{"compound": "transition state for the gas-phase ligand-exchange reaction Si(CH2CH3)3(CH3) + Zn(C2H5)2 → Si(CH2CH3)4 + Zn(C2H5)(CH3)", "system": "singlet path", "method": "ωB97X-D3(BJ)", "d(Zn–C) of the forming bond [angstrom]": 2.09, "Mayer bond order (MBO) of the Zn–C bond being formed": 0.67}
{"compound": "gas-phase protonolysis TS for Zn(C2H5)(NH2) + NH3 → Zn(NH2)2 + C2H6", "system": "singlet path", "method": "ωB97X-D3(BJ)", "Zn···C separation in the bond undergoing cleavage [angstrom]": 2.24, "Mayer bond order for the Zn-C bond being cleaved": 0.48, "H···N separation in the bond undergoing cleavage [angstrom]": 1.32, "Mayer bond order for the H-N bond being cleaved": 0.41, "d(Zn–N) of the forming bond [angstrom]": 2.00, "Mayer bond order (MBO) of the Zn–N bond being formed": 0.58}
{"compound": "the gas-phase protolysis ZnH(C2H5) + H2 → ZnH2 + C2H6", "method": "ωB97X-D3(BJ)", "d(Zn-C) for the reacting bond of reactant 1 [angstrom]": 1.95, "MBO(Zn–C) for the reacting bond in the first reactant": 0.98, "Zn Hirshfeld charge (first reactant) [e]": 0.41, "length of the reacting H–H bond in the second reactant [angstrom]": 0.76, "MBO of the reacting H–H bond in reactant 2": 1.00}